Compound  Space group  Case  Theory  Remark  Result
Ti4Zr3HfGe4  Amm2, orthorhombic  -  SG4  doubtful: it includes the strain energy of another functional's geometry  ΔEf -0.8 eV atom⁻¹
Cr3V5  -  (110) slab, about 8 Å thick, with Ti for the outermost Cr  LDA  -  work function φ 4.3 eV
Tl5Nb2S4Br9  C2/m, monoclinic  -  TASK  -  calculated maximum gap around the Fermi energy 2.221 eV; calculated gap between the highest occupied and lowest unoccupied levels 2.221 eV
FeAg2GeSe4  Pm, monoclinic  Sb(Ge), 1 in 4  GGA-PBEsol  doubtful: it relaxed to a cell whose proportions differ from the given one's by over 8%  M_tot per cell 0.187 μB; largest atomic spin magnetic moment 3.035 μB
Fe3HoB2  P6/mmm, hexagonal  -  HSE  -  magnetic moment 1.7 μ_B/atom
beta-Al2TiO5  Cmcm  Fe substituting for Ti, 1 in 6  r²SCAN  -  M_tot per cell 4 μB; largest atomic spin magnetic moment 3.174 μB
In4AuPdSr2  Amm2, orthorhombic  -  MACE-MPA-0 (machine-learned potential)  -  lowest zone-center optical phonon frequency (negative if imaginary) 51.88 1/cm
Hf3Ca2O8(100) slab  C2/m, monoclinic  15.7 Å film  OFR2  -  conduction band minimum below the vacuum level 0.5 eV
In2Al2PSb3  Pm  neutral In vacancy (next to 1 P and 3 Sb), 32-atom cell, from the pure elements  MS1  doubtful: it includes the strain energy of another functional's geometry  formation enthalpy 1.5 eV
UOS(100) slab  P4/nmm, tetragonal  9.4 Å film  TASK  -  magnetic moment 0.7 μ_B/atom
SrCuS2  Cmcm  (001) surface, 6.8 Å film  HSE  -  electronic density of states near the Fermi level (within about 0.2 eV) 0.766 states/eV per atom
Rh3IrCa2  R-3m, rhombohedral  neutral Rh(Ir), 24-atom cell  r²SCAN  -  electronic density of states near the Fermi level (within about 0.4 eV) 0.937 states/eV per atom
CuCoRu  -  (10-10) slab, about 9 Å thick, with Pt for the outermost Cu  r²SCAN  -  electronic density of states near the Fermi level (within about 0.2 eV) 0.842 states/eV per atom; degree of spin polarisation around EF -9.55 %; largest atomic spin magnetic moment 2.120 μB
InPtSr(10-10) slab  P-62m, hexagonal  6.6 Å film  SOGGA  doubtful  electronic density of states near the Fermi level (within about 0.2 eV) 0.445 states/eV per atom
Ga4CuIr3Sr2  P-4m2, tetragonal  neutral H(i), 30-atom cell  r2SCAN+SOC  -  electronic density of states near the Fermi level (within about 0.4 eV) 0.436 states/eV per atom
MoWSe3Te  P-6m2, hexagonal  neutral V(Se) (site 1 of 3), 48-atom cell, from the pure elements  HSE  doubtful: it includes the strain energy of another functional's geometry  formation enthalpy 3.4 eV
Ga2BP3  P3m1, trigonal  -  r²SCAN  -  hole effective mass (harmonic mean over directions) 0.245 m_e
cubic Rh2CuO4  -  -  r²SCAN  -  a-axis length 8.506 angstrom
Zn2Hg3Se5  Cm, monoclinic  Li(Hg) (site 2 of 3), 1 in 9  GGA-PBEsol  -  calculated gap between the highest occupied and lowest unoccupied levels 0.000 eV; calculated maximum gap around the Fermi energy 0.212 eV
CrMn4O8  C2/m, monoclinic  Co(Mn) (site 2 of 3), 1 in 8  GGA-PBEsol  not the ground state  substitutional energy 1.4 eV
Bi6AgPt  R-3, rhombohedral  neutral Bi(Ag), 32-atom cell, from the pure elements  r²SCAN  doubtful  formation enthalpy 0.1 eV
Y3PO3  P-1, triclinic  -  DD-r2SCANH  -  calculated maximum gap around the Fermi energy 2.502 eV; calculated gap between the highest occupied and lowest unoccupied levels 2.502 eV
Sr2Rh4PdSb3  P-4m2  neutral Sb vacancy (4-fold site), 30-atom cell, from the pure elements  GGA-PBEsol  -  formation enthalpy 3.0 eV
MoTe2  -  Cr substituting for Mo in a sheet, 1 in 12  HSE12+SOC  -  conduction band minimum below the vacuum level 3.7 eV